clean W(110), full inhibitor layer of phenol (bound by phenol → C6H5O* + ½ H2), lateral cell area 1.48 nm², 2.7 molecules per square nanometre by r²SCAN+rVV10 → mean length of the O-W bonds to the surface 2.10 Å, mean length of the C-W bonds to the surface 2.42 Å, mean Bader charge of a molecule's largest adsorbed fragment -1.35 e, change in the cell's dipole moment from the uninhibited surface (positive if its positive end points outward) 1.06 e Å